{"formula": "180°-twisted SnS₂ bilayer with AbC AcB stacking", "case": "stacking listed bottom to top, anions in uppercase, symmetric dual-gate doping, electronic temperature 300 K, fixed atomic positions", "xc": "DFT-LDA", "remark": "not checked against measurements; rough if the carriers fill a light pocket", "electron chemical potential referenced to the valence band maximum (VBM) at a hole density p2D = 3×10¹³ cm⁻² [meV]": 22, "electron chemical potential referenced to the valence band maximum (VBM) at a hole density p2D = 1×10¹³ cm⁻² [meV]": 52, "electron chemical potential referenced to the valence band maximum (VBM) at a hole density p2D = 0.3×10¹³ cm⁻² [meV]": 84, "Fermi-level offset EF − Ec at an n-type sheet carrier concentration of 0.3×10¹³ cm⁻² [meV]": -38, "Fermi-level offset EF − Ec at an n-type sheet carrier concentration of 1×10¹³ cm⁻² [meV]": 2, "Fermi-level offset EF − Ec at an n-type sheet carrier concentration of 3×10¹³ cm⁻² [meV]": 57}
{"formula": "an antiparallel bilayer of PtSe2 in AbC AcB stacking", "case": "sites lettered from the bottom, anions in capitals, doped by two symmetric gates, carriers at 300 K, atoms held fixed", "xc": "DFT-LDA", "remark": "not checked against measurements; rough if the carriers fill a light pocket", "electron chemical potential referenced to the valence band maximum (VBM) at a hole density p2D = 3×10¹³ cm⁻² [meV]": 7, "electron chemical potential referenced to the valence band maximum (VBM) at a hole density p2D = 1×10¹³ cm⁻² [meV]": 44, "electron chemical potential referenced to the valence band maximum (VBM) at a hole density p2D = 0.3×10¹³ cm⁻² [meV]": 78, "Fermi-level offset EF − Ec at an n-type sheet carrier concentration of 0.3×10¹³ cm⁻² [meV]": -49, "Fermi-level offset EF − Ec at an n-type sheet carrier concentration of 1×10¹³ cm⁻² [meV]": -10, "Fermi-level offset EF − Ec at an n-type sheet carrier concentration of 3×10¹³ cm⁻² [meV]": 38}
{"formula": "180°-twisted HfS₂ bilayer with AbC AcB stacking", "case": "stacking listed bottom to top, anions in uppercase, symmetric dual-gate doping, electronic temperature 300 K, fixed atomic positions", "xc": "rev-vdW-DF2 with spin-orbit coupling", "remark": "not checked against measurements; rough if the carriers fill a light pocket", "electron chemical potential referenced to the valence band maximum (VBM) at a hole density p2D = 3×10¹³ cm⁻² [meV]": -135, "electron chemical potential referenced to the valence band maximum (VBM) at a hole density p2D = 1×10¹³ cm⁻² [meV]": -66, "electron chemical potential referenced to the valence band maximum (VBM) at a hole density p2D = 0.3×10¹³ cm⁻² [meV]": -11, "Fermi-level offset EF − Ec at an n-type sheet carrier concentration of 0.3×10¹³ cm⁻² [meV]": -61, "Fermi-level offset EF − Ec at an n-type sheet carrier concentration of 1×10¹³ cm⁻² [meV]": -28, "Fermi-level offset EF − Ec at an n-type sheet carrier concentration of 3×10¹³ cm⁻² [meV]": 8}
{"formula": "3-layer stack of BN in Ab Bc Ca stacking", "case": "stacking listed bottom to top, anions in uppercase, symmetric dual-gate doping, electronic temperature 300 K, fixed atomic positions", "xc": "r2SCAN+rVV10", "remark": "not checked against measurements; rough if the carriers fill a light pocket", "electron chemical potential referenced to the valence band maximum (VBM) at a hole density p2D = 3×10¹³ cm⁻² [meV]": 2, "electron chemical potential referenced to the valence band maximum (VBM) at a hole density p2D = 1×10¹³ cm⁻² [meV]": 29, "electron chemical potential referenced to the valence band maximum (VBM) at a hole density p2D = 0.3×10¹³ cm⁻² [meV]": 56}
{"formula": "a parallel bilayer of WS2 on MoS2 in AbA BcB stacking", "case": "sites lettered from the bottom, anions in capitals, strained to a common lattice, doped by two symmetric gates, carriers at 300 K, atoms held fixed", "xc": "r2SCAN+rVV10", "remark": "not checked against measurements; rough if the carriers fill a light pocket", "electron chemical potential referenced to the valence band maximum (VBM) at a hole density p2D = 3×10¹³ cm⁻² [meV]": -71, "electron chemical potential referenced to the valence band maximum (VBM) at a hole density p2D = 1×10¹³ cm⁻² [meV]": -10, "electron chemical potential referenced to the valence band maximum (VBM) at a hole density p2D = 0.3×10¹³ cm⁻² [meV]": 30, "Fermi-level offset EF − Ec at an n-type sheet carrier concentration of 0.3×10¹³ cm⁻² [meV]": -26, "Fermi-level offset EF − Ec at an n-type sheet carrier concentration of 1×10¹³ cm⁻² [meV]": 15, "Fermi-level offset EF − Ec at an n-type sheet carrier concentration of 3×10¹³ cm⁻² [meV]": 64}
{"formula": "double-layer WSSe with AbA BcB stacking order and S-terminated outer surfaces (planes S, W, Se, Se, W, S)", "case": "stacking listed bottom to top, anions in uppercase, symmetric dual-gate doping, electronic temperature 300 K, fixed atomic positions", "xc": "r2SCAN+rVV10", "remark": "not checked against measurements; rough if the carriers fill a light pocket", "electron chemical potential referenced to the valence band maximum (VBM) at a hole density p2D = 3×10¹³ cm⁻² [meV]": -53, "electron chemical potential referenced to the valence band maximum (VBM) at a hole density p2D = 1×10¹³ cm⁻² [meV]": -1, "electron chemical potential referenced to the valence band maximum (VBM) at a hole density p2D = 0.3×10¹³ cm⁻² [meV]": 37, "Fermi-level offset EF − Ec at an n-type sheet carrier concentration of 0.3×10¹³ cm⁻² [meV]": -74, "Fermi-level offset EF − Ec at an n-type sheet carrier concentration of 1×10¹³ cm⁻² [meV]": -41, "Fermi-level offset EF − Ec at an n-type sheet carrier concentration of 3×10¹³ cm⁻² [meV]": -7}
{"formula": "a 4-layer stack of InSe in AbbA BccB AbbA BccB stacking", "case": "sites lettered from the bottom, anions in capitals, doped by two symmetric gates, carriers at 300 K, atoms held fixed", "xc": "rev-vdW-DF2 with spin-orbit coupling", "remark": "not checked against measurements; rough if the carriers fill a light pocket", "electron chemical potential referenced to the valence band maximum (VBM) at a hole density p2D = 3×10¹³ cm⁻² [meV]": 5, "electron chemical potential referenced to the valence band maximum (VBM) at a hole density p2D = 1×10¹³ cm⁻² [meV]": 43, "electron chemical potential referenced to the valence band maximum (VBM) at a hole density p2D = 0.3×10¹³ cm⁻² [meV]": 77, "Fermi-level offset EF − Ec at an n-type sheet carrier concentration of 0.3×10¹³ cm⁻² [meV]": 73, "Fermi-level offset EF − Ec at an n-type sheet carrier concentration of 1×10¹³ cm⁻² [meV]": 154, "Fermi-level offset EF − Ec at an n-type sheet carrier concentration of 3×10¹³ cm⁻² [meV]": 407}
{"formula": "3-layer stack of H-MoTe2 in AbA BcB AbA stacking", "case": "stacking listed bottom to top, anions in uppercase, symmetric dual-gate doping, electronic temperature 300 K, fixed atomic positions", "xc": "r2SCAN+rVV10", "remark": "not checked against measurements; rough if the carriers fill a light pocket", "electron chemical potential referenced to the valence band maximum (VBM) at a hole density p2D = 3×10¹³ cm⁻² [meV]": -10, "electron chemical potential referenced to the valence band maximum (VBM) at a hole density p2D = 1×10¹³ cm⁻² [meV]": 20, "electron chemical potential referenced to the valence band maximum (VBM) at a hole density p2D = 0.3×10¹³ cm⁻² [meV]": 54, "Fermi-level offset EF − Ec at an n-type sheet carrier concentration of 0.3×10¹³ cm⁻² [meV]": -86, "Fermi-level offset EF − Ec at an n-type sheet carrier concentration of 1×10¹³ cm⁻² [meV]": -52, "Fermi-level offset EF − Ec at an n-type sheet carrier concentration of 3×10¹³ cm⁻² [meV]": -14}
{"formula": "AbA-CaC-AbA polytype of 3-layer MoS₂", "case": "stacking listed bottom to top, anions in uppercase, symmetric dual-gate doping, electronic temperature 300 K, fixed atomic positions", "xc": "rev-vdW-DF2 with spin-orbit coupling", "remark": "not checked against measurements; rough if the carriers fill a light pocket", "electron chemical potential referenced to the valence band maximum (VBM) at a hole density p2D = 3×10¹³ cm⁻² [meV]": -83, "electron chemical potential referenced to the valence band maximum (VBM) at a hole density p2D = 1×10¹³ cm⁻² [meV]": -17, "electron chemical potential referenced to the valence band maximum (VBM) at a hole density p2D = 0.3×10¹³ cm⁻² [meV]": 25, "Fermi-level offset EF − Ec at an n-type sheet carrier concentration of 0.3×10¹³ cm⁻² [meV]": -58, "Fermi-level offset EF − Ec at an n-type sheet carrier concentration of 1×10¹³ cm⁻² [meV]": -24, "Fermi-level offset EF − Ec at an n-type sheet carrier concentration of 3×10¹³ cm⁻² [meV]": 11}
{"formula": "a 3-layer stack of WSe2 in AbA BcB AbA stacking", "case": "sites lettered from the bottom, anions in capitals, doped by two symmetric gates, carriers at 300 K, atoms held fixed", "xc": "rev-vdW-DF2 with spin-orbit coupling", "remark": "not checked against measurements; rough if the carriers fill a light pocket", "electron chemical potential referenced to the valence band maximum (VBM) at a hole density p2D = 3×10¹³ cm⁻² [meV]": -36, "electron chemical potential referenced to the valence band maximum (VBM) at a hole density p2D = 1×10¹³ cm⁻² [meV]": 9, "electron chemical potential referenced to the valence band maximum (VBM) at a hole density p2D = 0.3×10¹³ cm⁻² [meV]": 38, "Fermi-level offset EF − Ec at an n-type sheet carrier concentration of 0.3×10¹³ cm⁻² [meV]": -44, "Fermi-level offset EF − Ec at an n-type sheet carrier concentration of 1×10¹³ cm⁻² [meV]": -7, "Fermi-level offset EF − Ec at an n-type sheet carrier concentration of 3×10¹³ cm⁻² [meV]": 37}
{"formula": "4L MoSe₂ (AbA/BcB/CaC/AbA)", "case": "stacking listed bottom to top, anions in uppercase, symmetric dual-gate doping, electronic temperature 300 K, fixed atomic positions", "xc": "rev-vdW-DF2", "remark": "not checked against measurements; rough if the carriers fill a light pocket", "electron chemical potential referenced to the valence band maximum (VBM) at a hole density p2D = 3×10¹³ cm⁻² [meV]": -57, "electron chemical potential referenced to the valence band maximum (VBM) at a hole density p2D = 1×10¹³ cm⁻² [meV]": -9, "electron chemical potential referenced to the valence band maximum (VBM) at a hole density p2D = 0.3×10¹³ cm⁻² [meV]": 31, "Fermi-level offset EF − Ec at an n-type sheet carrier concentration of 0.3×10¹³ cm⁻² [meV]": -69, "Fermi-level offset EF − Ec at an n-type sheet carrier concentration of 1×10¹³ cm⁻² [meV]": -36, "Fermi-level offset EF − Ec at an n-type sheet carrier concentration of 3×10¹³ cm⁻² [meV]": -2}
{"formula": "pair of parallel-oriented WSi₂N₄ septuple layers stacked AbBcBbA BcCaCcB from bottom to top", "case": "stacking listed bottom to top, anions in uppercase, symmetric dual-gate doping, electronic temperature 300 K, fixed atomic positions", "xc": "r2SCAN+rVV10", "remark": "not checked against measurements; rough if the carriers fill a light pocket", "electron chemical potential referenced to the valence band maximum (VBM) at a hole density p2D = 3×10¹³ cm⁻² [meV]": -63, "electron chemical potential referenced to the valence band maximum (VBM) at a hole density p2D = 1×10¹³ cm⁻² [meV]": -10, "electron chemical potential referenced to the valence band maximum (VBM) at a hole density p2D = 0.3×10¹³ cm⁻² [meV]": 30, "Fermi-level offset EF − Ec at an n-type sheet carrier concentration of 0.3×10¹³ cm⁻² [meV]": -19, "Fermi-level offset EF − Ec at an n-type sheet carrier concentration of 1×10¹³ cm⁻² [meV]": 18, "Fermi-level offset EF − Ec at an n-type sheet carrier concentration of 3×10¹³ cm⁻² [meV]": 60}
{"formula": "180°-twisted PtS₂ bilayer with AbC AcB stacking", "case": "stacking listed bottom to top, anions in uppercase, symmetric dual-gate doping, electronic temperature 300 K, fixed atomic positions", "xc": "rev-vdW-DF2 with spin-orbit coupling", "remark": "not checked against measurements; rough if the carriers fill a light pocket", "electron chemical potential referenced to the valence band maximum (VBM) at a hole density p2D = 3×10¹³ cm⁻² [meV]": 4, "electron chemical potential referenced to the valence band maximum (VBM) at a hole density p2D = 1×10¹³ cm⁻² [meV]": 39, "electron chemical potential referenced to the valence band maximum (VBM) at a hole density p2D = 0.3×10¹³ cm⁻² [meV]": 72, "Fermi-level offset EF − Ec at an n-type sheet carrier concentration of 0.3×10¹³ cm⁻² [meV]": -58, "Fermi-level offset EF − Ec at an n-type sheet carrier concentration of 1×10¹³ cm⁻² [meV]": -25, "Fermi-level offset EF − Ec at an n-type sheet carrier concentration of 3×10¹³ cm⁻² [meV]": 12}
{"formula": "a 3-layer stack of WS2 in AbA BcB CaC stacking", "case": "sites lettered from the bottom, anions in capitals, doped by two symmetric gates, carriers at 300 K, atoms held fixed", "xc": "r2SCAN+rVV10", "remark": "not checked against measurements; rough if the carriers fill a light pocket", "electron chemical potential referenced to the valence band maximum (VBM) at a hole density p2D = 3×10¹³ cm⁻² [meV]": -94, "electron chemical potential referenced to the valence band maximum (VBM) at a hole density p2D = 1×10¹³ cm⁻² [meV]": -21, "electron chemical potential referenced to the valence band maximum (VBM) at a hole density p2D = 0.3×10¹³ cm⁻² [meV]": 22, "Fermi-level offset EF − Ec at an n-type sheet carrier concentration of 0.3×10¹³ cm⁻² [meV]": -50, "Fermi-level offset EF − Ec at an n-type sheet carrier concentration of 1×10¹³ cm⁻² [meV]": -20, "Fermi-level offset EF − Ec at an n-type sheet carrier concentration of 3×10¹³ cm⁻² [meV]": 16}